DFT results

- BaAg2SiSe2S2 (space group C2): r2SCAN+rVV10 square root of the per-axis mean-square displacement (MSD) of Ag at 298 K 0.177 Å, square root of the per-axis mean-square displacement (MSD) of Ba at 298 K 0.114 Å, square root of the per-axis mean-square displacement (MSD) of Si at 298 K 0.098 Å, square root of the per-axis mean-square displacement (MSD) of Se at 298 K 0.111 Å, square root of the per-axis mean-square displacement (MSD) of S at 298 K 0.114 Å
- BaAg2SiSe3S (space group P1): r2SCAN+rVV10 square root of the per-axis mean-square displacement (MSD) of Ag at 298 K 0.176 Å, square root of the per-axis mean-square displacement (MSD) of Ba at 298 K 0.116 Å, square root of the per-axis mean-square displacement (MSD) of Si at 298 K 0.100 Å, square root of the per-axis mean-square displacement (MSD) of Se at 298 K 0.114 Å, square root of the per-axis mean-square displacement (MSD) of S at 298 K 0.116 Å
- Cu2Al2TeSe3 (space group C2): r2SCAN square root of the per-axis mean-square displacement (MSD) of Cu at 298 K 0.130 Å, square root of the per-axis mean-square displacement (MSD) of Al at 298 K 0.098 Å, square root of the per-axis mean-square displacement (MSD) of Te at 298 K 0.095 Å, square root of the per-axis mean-square displacement (MSD) of Se at 298 K 0.096 Å
- HgZn2Se3 (space group Cc): r2SCAN+rVV10 square root of the per-axis mean-square displacement (MSD) of Hg at 298 K 0.163 Å, square root of the per-axis mean-square displacement (MSD) of Zn at 298 K 0.123 Å, square root of the per-axis mean-square displacement (MSD) of Se at 298 K 0.112 Å
- GePN3 (space group P21): r2SCAN square root of the per-axis mean-square displacement (MSD) of Ge at 298 K 0.056 Å, square root of the per-axis mean-square displacement (MSD) of P at 298 K 0.053 Å, square root of the per-axis mean-square displacement (MSD) of N at 298 K 0.071 Å
- MnAsO4·H2O (space group C2/c): r2SCAN+U square root of the per-axis mean-square displacement (MSD) of Mn at 298 K 0.078 Å, square root of the per-axis mean-square displacement (MSD) of H at 298 K 0.155 Å, square root of the per-axis mean-square displacement (MSD) of As at 298 K 0.073 Å, square root of the per-axis mean-square displacement (MSD) of O at 298 K 0.100 Å
- vanadium dioxyfluoride (space group Cc): r2SCAN square root of the per-axis mean-square displacement (MSD) of V at 298 K 0.073 Å, square root of the per-axis mean-square displacement (MSD) of O at 298 K 0.102 Å, square root of the per-axis mean-square displacement (MSD) of F at 298 K 0.101 Å
- tantalum pentoxide (space group Cm): r2SCAN square root of the per-axis mean-square displacement (MSD) of Ta at 298 K 0.062 Å, square root of the per-axis mean-square displacement (MSD) of O at 298 K 0.082 Å
- CaNbSi2O7 (space group C2): r2SCAN square root of the per-axis mean-square displacement (MSD) of Ca at 298 K 0.095 Å, square root of the per-axis mean-square displacement (MSD) of Nb at 298 K 0.060 Å, square root of the per-axis mean-square displacement (MSD) of Si at 298 K 0.063 Å, square root of the per-axis mean-square displacement (MSD) of O at 298 K 0.086 Å
- Mn2NbO3(PO4) (space group Cm): r2SCAN+U square root of the per-axis mean-square displacement (MSD) of Mn at 298 K 0.092 Å, square root of the per-axis mean-square displacement (MSD) of Nb at 298 K 0.069 Å, square root of the per-axis mean-square displacement (MSD) of P at 298 K 0.076 Å, square root of the per-axis mean-square displacement (MSD) of O at 298 K 0.101 Å
- Pb2HgO2Cl2 (space group C2/m): r2SCAN+rVV10 square root of the per-axis mean-square displacement (MSD) of Pb at 298 K 0.122 Å, square root of the per-axis mean-square displacement (MSD) of Hg at 298 K 0.122 Å, square root of the per-axis mean-square displacement (MSD) of O at 298 K 0.113 Å, square root of the per-axis mean-square displacement (MSD) of Cl at 298 K 0.153 Å
- Mn3PdO8 (space group R-3m): r2SCAN+U+rVV10 square root of the per-axis mean-square displacement (MSD) of Mn at 298 K 0.067 Å, square root of the per-axis mean-square displacement (MSD) of Pd at 298 K 0.063 Å, square root of the per-axis mean-square displacement (MSD) of O at 298 K 0.076 Å
- Ba2LaInS5 (space group Cmc21): r2SCAN+rVV10 square root of the per-axis mean-square displacement (MSD) of Ba at 298 K 0.104 Å, square root of the per-axis mean-square displacement (MSD) of La at 298 K 0.097 Å, square root of the per-axis mean-square displacement (MSD) of In at 298 K 0.126 Å, square root of the per-axis mean-square displacement (MSD) of S at 298 K 0.106 Å
- Cu2CdSnSe2S2 (space group Fmm2): r2SCAN square root of the per-axis mean-square displacement (MSD) of Cu at 298 K 0.139 Å, square root of the per-axis mean-square displacement (MSD) of Cd at 298 K 0.128 Å, square root of the per-axis mean-square displacement (MSD) of Sn at 298 K 0.099 Å, square root of the per-axis mean-square displacement (MSD) of Se at 298 K 0.107 Å, square root of the per-axis mean-square displacement (MSD) of S at 298 K 0.106 Å
- Cu2CdGeTe2Se2 (space group Fmm2): r2SCAN+rVV10 square root of the per-axis mean-square displacement (MSD) of Cu at 298 K 0.138 Å, square root of the per-axis mean-square displacement (MSD) of Cd at 298 K 0.137 Å, square root of the per-axis mean-square displacement (MSD) of Ge at 298 K 0.101 Å, square root of the per-axis mean-square displacement (MSD) of Te at 298 K 0.110 Å, square root of the per-axis mean-square displacement (MSD) of Se at 298 K 0.109 Å
- tin diselenide (space group I-42d): r2SCAN+rVV10 square root of the per-axis mean-square displacement (MSD) of Sn at 298 K 0.124 Å, square root of the per-axis mean-square displacement (MSD) of Se at 298 K 0.146 Å